Computed values

| Compound | Case | Theory | Remark | Result |
|---|---|---|---|---|
| gas-phase dissociation SnMe(vinyl) → SnMe + C2H3 | - | r²SCAN-D4//ωB97X-D3(BJ) | not checked against measurements | dissociation energy at 0 K 2.57 eV |
| reaction NbH(Cp)* → Nb(Cp)* + H* on Si-terminated NbSi2(10-12) | - | harmonic transition-state theory on rev-vdW-DF2 | this method missed its lab check on barriers | log10 of the rate constant of the forward reaction in s⁻¹ at 200 °C 8.1; log10 of the rate constant of the forward reaction in s⁻¹ at 300 °C 9.1; log10 of the rate constant of the forward reaction in s⁻¹ at 400 °C 9.7; log10 of the reverse reaction rate per site in s⁻¹ at unit coverages and 300 °C 8.1 |
| pristine Co(0001) | ordered monolayer of the phosphonic acid C12H27O3P (R-PO(OH)2 → RPO3* + H2, R = dodecyl), 3.81 molecules/nm², 1 per cell | rev-vdW-DF2 | not checked against measurements | reaction energy per molecule relative to the uncoated surface and gas-phase molecules (negative = favorable) -1.82 eV; monolayer formation energy per unit area from the uncoated surface and the gas (negative if favourable) -6.9 eV/nm²; bare-surface work function Φ<sub>0</sub> 5.22 eV |
| wurtzite AlN with La on 8.33% of the cation sites, with the dopants filling whole columns along c | stress-free, Al44La4N48 cell, single domain | r²SCAN+rVV10 | not checked against measurements | piezoelectric stress constant e33 1.03 C/m2; piezoelectric stress constant e31 -0.50 C/m2; piezoelectric stress constant e15 -0.49 C/m2; piezoelectric modulus e<sub>31</sub>,f of a laterally clamped film -0.76 C/m2 |
| cleavage of SiCl<sub>3</sub>CH<sub>3</sub>* into CH<sub>3</sub>* and SiCl<sub>3</sub>* on MnP-type RhSi(011) terminated by Si (axis convention b < a < c) | - | harmonic transition-state theory on RPBE//rev-vdW-DF2 | a structure isn't fully relaxed; the reactant is unbound in this method, so this means little | log10 of the rate constant of the forward reaction in s⁻¹ at 200 °C -4.4; log10 of the rate constant of the forward reaction in s⁻¹ at 300 °C -1.4; log10 of the rate constant of the forward reaction in s⁻¹ at 400 °C 0.8 |
| RuCl2(CO)* → RuCl(CO)* + Cl* on the Al-terminated RuAl(100) surface | - | RPBE//rev-vdW-DF2 | - | reaction barrier measured from the adsorbed reactant 0.08 eV |
| I substitutional at the S site of freestanding single-layer 2H-MoS<sub>2</sub> | - | HSE06 | such values missed their lab check | E(1+/0) - E<sub>VBM</sub> 1.32 eV; E<sub>CBM</sub> - E(1+/0) 0.90 eV; CTL (+1/0) w.r.t. vacuum -5.06 eV |
| ion-pair production in the gas phase (e + ZrHCl<sub>2</sub> → ZrHCl⁺ + Cl⁻ + e) | - | PBE0-D3(BJ)//ωB97X-D3(BJ) | not checked against measurements | thermodynamic threshold (T = 0 K) 8.82 eV |
| gas-phase dissociation AlEtCl⁺ → AlEt + Cl⁺ | - | ωB97M-V//ωB97X-D3(BJ) | not checked against measurements | dissociation energy at 0 K 9.83 eV |
| bare Mo(110) | reaction Mo(cht)(CO)3 → Mo(cht)(CO)3* (between the inhibitors; Mo(cht)(CO)3 = tricarbonyl(cycloheptatriene)molybdenum) at a full inhibitor layer of ethanol (bound by EtOH → C2H5O* + ½ H2; 5.9 per nm²), 1.54 nm² cell, gas at 10 Pa | transition-state theory on optB88-vdW//r²SCAN+rVV10 | not checked against measurements; from a constrained structure, not a true saddle; the inhibitors move aside, over an unknown barrier; the top may be a constrained point on the way into the layer; with estimated vibrations | Arrhenius activation energy of the surface reaction starting from the adsorbed state at 250 °C 1.91 eV; log10 k<sub>fwd</sub> (k<sub>fwd</sub> in s⁻¹, adsorbed reactant) at 250 °C -8.3; log10 k<sub>r</sub> (reverse reaction, k<sub>r</sub> in s⁻¹) at 250 °C -19.3; decadic logarithm of the reaction probability per incident molecule at 250 °C -20.1 |
| Si<sub>36</sub>O<sub>75</sub>H<sub>6</sub> model of amorphous SiO<sub>2</sub> with a 1:6 OH-to-Si ratio | reaction Si-O + HF → Si-F + H-O of one molecule with one Si-O bond, attack on Si bonded to 4 O, cleaving one typical 1.62 Å bond to O that bridges 2 Si at 142° | transition-state theory on r²SCAN+rVV10 | not checked against measurements; the glass is a bond-switching model; no tunnelling or back reaction | log₁₀(k<sub>0</sub>/s⁻¹) at 25 °C, with the zero-point term absorbed into the prefactor k<sub>0</sub> 13.3; common logarithm of the rate constant in s⁻¹ at T = 400 °C, given a molecule neighboring the bond 2.4; base-10 logarithm of the per-bond reaction rate in s⁻¹ under equilibrium with the gas phase (p = 1 bar, T = 400 °C) -0.6; log₁₀(k<sub>0</sub>/s⁻¹) at 400 °C, with the zero-point term absorbed into the prefactor k<sub>0</sub> 12.9; common logarithm of the rate constant in s⁻¹ at T = 900 °C, given a molecule neighboring the bond 6.7; base-10 logarithm of the per-bond reaction rate in s⁻¹ under equilibrium with the gas phase (p = 1 bar, T = 900 °C) 2.0 |
| gas-phase dissociative electron attachment e⁻ + Ir(acac)(CO)2 → Ir(CO)2 + acac⁻ | acac: acetylacetonato | r²SCAN-D4//ωB97X-D3(BJ) | not checked against measurements | thermodynamic threshold (T = 0 K) 1.99 eV |